Calculated properties

[rev-vdW-DF2] Ti(OiPr)4 adsorbed on bare Ti(0001), intact molecule, surface coverage 0.64 nm^-2 (remark: partly dissociated, with a bond stretched by over 18%; at best metastable, as a reacted form is lower in r2SCAN+rVV10): shortest bond from adsorbate Ti to surface Ti = 2.40 Å